First-principles data

Calculations on the (100) surface of CsKPdH4 (space group I-4m2) (15.2 Å film) with SCAN+rVV10 (remark: doubtful: it includes the strain energy of another functional's geometry) yield a surface energy of 0.19 J/m2.

With DFT (PBEsol), we obtain for the (10-10) surface of Al1 Pd6 Sn2 (space group P-62m) (12.1-Å-thick slab) a surface energy of 1.40 J/m2.

With r²SCAN+rVV10, we obtain for the (0 0 1) surface of In5 Rh2 Zn1 (space group P42/m) (3.6-Å-thick slab) a surface energy of 1.44 J/m2.

With DFT (r2SCAN), we obtain for the (11-20) surface of Fe4PtNi3 (space group R3m) (6.4 Å film) a surface energy of 2.15 J/m2.

Calculations on the (10-10) surface of Bi2 Sb1 Te1 (space group R-3m) (8.0-Å-thick slab) with DFT (PBEsol) yield a surface energy of 0.38 J/m2.

With SOGGA, we obtain for the (1 0 0) surface of Al1 Mn2 Si1 (space group I4/mmm) (3.7-Å-thick slab) (remark: doubtful: it includes the strain energy of another functional's geometry) a surface energy of 2.18 J/m2.

With vdW-DF-cx, we obtain for the (1 0 0) surface of In1 La3 Sn3 (space group C2/m) (11.4-Å-thick slab) (remark: doubtful: it includes the strain energy of another functional's geometry) a surface energy of 0.94 J/m2.

With PET-MAD-S 1.6 (machine-learned potential), we obtain for the (1 0 0) surface of S1 Se5 Sn5 (space group C2/m) (18.3-Å-thick slab) a surface energy of 0.44 J/m2.

With DFT (r2SCAN), we obtain for the (1 0 0) surface of Ba1 In2 Te4 (space group P4/nbm) (12.7-Å-thick slab) a surface energy of 0.21 J/m2.

Calculations on the (10-10) surface of La1 Sr2 Te3 (space group P-3m1) (11.9-Å-thick slab) with hybrid DFT (HSE06) (remark: doubtful: it includes the strain energy of another functional's geometry) yield a surface energy of 0.71 J/m2.

Calculations on the (1 0 1) surface of Am1 Cl1 O1 (space group P4/nmm) (6.8-Å-thick slab) with hybrid DFT (HSE06) (remark: doubtful: it includes the strain energy of another functional's geometry) yield a surface energy of 0.82 J/m2.

Calculations on the (010) surface of Mn (space group Cmcm) (13.7 Å film) with MEAM (force field) yield a surface energy of 1.48 J/m2.